First-principles data

r2SCAN+rVV10 run on Cs2RbNpCl6 (P21/c, no. 14) finished: total magnetic moment per atom = 0.4 μ_B/atom
r2SCAN+U run on Bi2MgMnO6 (P21/c) finished: bulk/shear modulus ratio = 1.65, v_l = 5.02 km/s, transverse sound velocity = 2.90 km/s, average elastic wave velocity v_m = 3.22 km/s, Debye temperature = 423 K, minimum lattice contribution to the thermal conductivity = 1.2 W m⁻¹ K⁻¹